DFT results

When an adsorbed Sn3 cluster on the basal plane of monolayer 1T-PtSe2 (energetically preferred 3D or upright adsorption geometry) is calculated with r2SCAN+rVV10, the r_min(Sn-Sn) within the cluster is 2.76 angstrom, the nearest-neighbour distance to surface Se is 2.88 angstrom, the Q_Bader of the cluster is 0.61 e, the μ_spin(cluster), Hirshfeld is 0.0 μ_B and the E_adh, frozen free-cluster reference (positive = bound) is 1.59 eV.
When CdTe:I (F-43m, N_I = 4.5×10²⁰ cm⁻³, 3.12% of Te sites) (neutral dopants in a periodic supercell, lattice constants fixed at the undoped r2SCAN+rVV10 values, without SOC) is calculated with HSE06 on r2SCAN geometries (remark: not checked against measurements; the sampled k-points may miss some valleys), the EF − EC (undoped host with the same number of electrons in jellium) is 1.051 eV.